formula  symmetry  case  functional  remark  result
tetragonal MoSiC2  P-4m2  at 7.5 GPa  r2SCAN  -  lowest zone-center optical phonon frequency (negative if imaginary) 206.5 cm^-1
tetragonal In2GeTe4  I-4m2  -  PET-MAD-S 1.6 (machine-learned potential)  -  lowest zone-center optical phonon frequency (negative if imaginary) -104.8 cm^-1
triclinic C7H7Cl2CuN7  P-1  -  rVV10  -  lowest zone-center optical phonon frequency (negative if imaginary) 14.78 cm^-1
triclinic C20H18F2N2O4  P-1  at 0.5 GPa  rVV10  -  lowest zone-center optical phonon frequency (negative if imaginary) 47.82 cm^-1
AgIn3Sb2Te2  P-4m2  -  r2SCAN  -  lowest zone-center optical phonon frequency (negative if imaginary) 28.46 cm^-1
cubic HfFe4Cu  F-43m  -  HSE06  -  lowest zone-center optical phonon frequency (negative if imaginary) 122.9 cm^-1
tetragonal ReIr8  I4/mmm  -  PBEsol  -  lowest zone-center optical phonon frequency (negative if imaginary) 115.6 cm^-1
orthorhombic Fe5Sn  Cmmm  -  PET-OMat-S (machine-learned potential)  -  lowest zone-center optical phonon frequency (negative if imaginary) 94.08 cm^-1
tetragonal BaMnAl6  P4/mmm  -  r2SCAN  -  lowest zone-center optical phonon frequency (negative if imaginary) 72.67 cm^-1
cubic Mn3VRh4  Im-3m  -  PET-OMat-S (machine-learned potential)  -  lowest zone-center optical phonon frequency (negative if imaginary) 56.41 cm^-1
orthorhombic V6WFe  Amm2  -  HSE06  -  lowest zone-center optical phonon frequency (negative if imaginary) 165.3 cm^-1
hexagonal Rb2AgCuTe2  P-6m2  -  PBEsol  -  lowest zone-center optical phonon frequency (negative if imaginary) 36.60 cm^-1
monoclinic PbCd3S4  Pm  -  PBEsol  -  lowest zone-center optical phonon frequency (negative if imaginary) 23.59 cm^-1
orthorhombic Eu2PtCuAl4  Amm2  -  SevenNet-l3i5 (machine-learned potential)  -  lowest zone-center optical phonon frequency (negative if imaginary) 64.86 cm^-1
orthorhombic LaIrPb2  Cmcm  -  PET-OMat-S (machine-learned potential)  -  lowest zone-center optical phonon frequency (negative if imaginary) -46.65 cm^-1
tetragonal NiIn4Ag  P4/mmm  -  PBEsol  -  lowest zone-center optical phonon frequency (negative if imaginary) -37.24 cm^-1
orthorhombic Mg5Sc3  Cmmm  -  PET-OMAD-S (machine-learned potential)  -  lowest zone-center optical phonon frequency (negative if imaginary) 71.68 cm^-1
Li3YAs2  P-3m1  -  HSE06  -  lowest zone-center optical phonon frequency (negative if imaginary) 129.8 cm^-1
rhombohedral SbFeO3  R3c  -  CHGNet 0.3.0 (machine-learned potential)  not the ground state  lowest zone-center optical phonon frequency (negative if imaginary) 76.47 cm^-1
orthorhombic cesium orthovanadate (Cs3VO4)  Imm2  -  PET-MAD-S 1.6+D3(BJ) (machine-learned potential)  -  lowest zone-center optical phonon frequency (negative if imaginary) 47.61 cm^-1
C6H8O2  C2/c  at 8 GPa  r²SCAN+D3(BJ)  -  lowest zone-center optical phonon frequency (negative if imaginary) 76.22 cm^-1
tetragonal Li2TlNbO4  I-42m  -  PBEsol  -  lowest zone-center optical phonon frequency (negative if imaginary) 86.93 cm^-1; mean clamped-ion dielectric constant 4.482; static refractive index n(0) averaged over directions 2.117; optical anisotropy Δn (n_e − n_o) 0.003
monoclinic Ba3Ag2Bi4  C2/m  -  PBEsol  -  lowest zone-center optical phonon frequency (negative if imaginary) 23.65 cm^-1
CsPCl6  F-43m  -  PBEsol  -  lowest zone-center optical phonon frequency (negative if imaginary) 42.24 cm^-1; mean clamped-ion dielectric constant 2.559; static refractive index n(0) averaged over directions 1.600; optical anisotropy Δn (n_e − n_o) 0.000